{"compound": "Al₅P₂Sb₃(100) slab", "space_group": "#44", "system": "t_film = 8.3 Å", "method": "DFT-HSE06", "surface energy [J/m^2]": 0.66}
{"compound": "Rh₅Sn(010) slab", "space_group": "#65", "system": "t_film = 5.8 Å", "method": "N12", "vacuum work function [eV]": 4.58}
{"compound": "VMoPt₁₂Pd₂", "space_group": "#139", "method": "LAK", "calculated E_gap [eV]": 0.00}
{"compound": "LiCaSn(11-20) slab", "space_group": "#187", "system": "t_film = 7.3 Å", "method": "DFT-r2SCAN", "⟨dNN⟩ [angstrom]": 2.900, "slab thickness d between the centres of the outermost atoms [angstrom]": 5.776, "closest atom–atom distance [angstrom]": 2.716}
{"compound": "La2MoO6", "space_group": "P21/c", "system": "V substituting for Mo, 1 in 4", "method": "r2SCAN+rVV10", "substitutional energy [eV]": 0.71}
{"compound": "ZrTi₂Se₆", "space_group": "#12", "system": "two-dimensional structure, 2 monolayers", "method": "HSE06+D3(BJ)", "IP [eV]": 5.60}
{"compound": "CsTl2NbTe4", "space_group": "I-42m", "system": "(001) surface, 13.5 Å film", "method": "DFT (LDA)", "IP [eV]": 5.53}
{"compound": "TiWO₃(100) slab", "space_group": "#12", "system": "t_film = 20.8 Å", "method": "DFT-HSE06", "calculated E_gap [eV]": 0.00}
{"compound": "Cd₈Te₃Se₄S", "space_group": "#156", "method": "PET-OMAD-S+D3(BJ) (machine-learned potential)", "c44 [GPa]": 11.11, "maximum zone-centre phonon frequency ω_max of the modelled cell [cm⁻¹]": 274.9, "Cd₂SeS–Cd₂TeSe mixing energy (P3m1 endmembers as reference) [meV atom⁻¹]": 0.935, "Poisson's ratio (Hill)": 0.385, "longitudinal wave velocity of the polycrystalline aggregate [km/s]": 3.433, "polycrystalline shear wave velocity [km/s]": 1.482}
{"compound": "Mg₃Pd₄In₂", "space_group": "#164", "system": "substitutional Sn impurity at the In site, 1-in-8 replacement", "method": "DFT-r2SCAN", "electronic density of states near the Fermi level (within about 0.4 eV) [states/eV per atom]": 0.350}
{"compound": "CuPdBiSe₃(001) slab", "space_group": "#19", "system": "t_film = 13.3 Å", "method": "r2SCAN+D3(BJ)-ATM", "calculated minimum direct band gap [eV]": 0.696}
{"compound": "Y₂PtIn", "space_group": "#123", "method": "DFT-PBEsol", "c13 [GPa]": 70.80, "c33 [GPa]": 92.39, "c44 [GPa]": 42.72, "Poisson's ratio (Hill)": 0.330, "longitudinal wave velocity of the polycrystalline aggregate [km/s]": 3.767, "polycrystalline shear wave velocity [km/s]": 1.896}
{"compound": "SrBiO₂Br", "space_group": "#11", "system": "substitutional Sb impurity at the Bi site, 1-in-6 replacement", "method": "DFT-HSE06", "calculated widest DOS gap near the Fermi level EF [eV]": 4.372, "calculated occupied-unoccupied gap [eV]": 4.372}
{"compound": "RbKSb₂S₄(100) slab", "space_group": "#5", "system": "t_film = 7.6 Å", "method": "DFT-HSE06", "surface energy [J/m^2]": 0.17}
{"compound": "Mg₅Ni₃O₈", "space_group": "#166", "system": "neutral vacant Mg site (site 1 of 3), vs. pure elements, 32 atoms/cell", "method": "DFT-PBEsol", "remark": "doubtful: two programs disagree under PBEsol", "formation enthalpy [eV]": 5.83}
{"compound": "BaSrIn(110) slab", "space_group": "#216", "system": "t_film = 14.4 Å", "method": "r2SCAN+SOC", "remark": "doubtful: it includes the strain energy of another functional's geometry", "surface energy [J/m^2]": 0.45}
{"compound": "Rb2LiVF6", "space_group": "Fm-3m", "system": "Ni substituting for V, 1 in 4", "method": "MS-PBEl", "spin polarization P close to the Fermi level [%]": 99.70, "total spin moment per cell [μB]": 7, "maximum site-projected spin moment [μB]": 1.751}
{"compound": "Mg₃TiTa₃N₈", "space_group": "#166", "method": "HISS", "electronic density of states near the Fermi level (within about 0.4 eV) [states/eV per atom]": 0.145}
{"compound": "Al2B2P3As", "space_group": "P3m1", "system": "(11-20) surface, 8.8 Å film", "method": "N12", "conduction band minimum below the vacuum level [eV]": 3.90}
{"compound": "FeCu₂Al₄", "space_group": "#166", "method": "DFT-r2SCAN", "electronic density of states near the Fermi level (within about 0.2 eV) [states/eV per atom]": 0.323}
{"compound": "delta-Cr", "system": "Mg substitutional (14-fold site), 1-in-32 replacement", "method": "r2SCAN-L", "electronic density of states near the Fermi level (within about 0.4 eV) [states/eV per atom]": 0.852}
{"compound": "TiMoGe4", "space_group": "Pmn21", "method": "DFT-PBEsol", "electronic density of states near the Fermi level (within about 0.4 eV) [states/eV per atom]": 0.563, "TiGe₂–MoGe₂ mixing energy (Pnma endmembers as reference) [meV atom⁻¹]": 53.80}
{"compound": "ScPtCu(110) slab", "space_group": "#107", "system": "t_film = 9.5 Å", "method": "BEEF-vdW", "remark": "doubtful: it includes the strain energy of another functional's geometry", "surface energy [J/m^2]": 1.17}
{"compound": "Tl₂Hg₃Se₄", "space_group": "#15", "method": "DFT-r2SCAN", "a-axis lattice constant [angstrom]": 12.28, "unit-cell edge length b [angstrom]": 6.965, "cell length c [angstrom]": 13.66}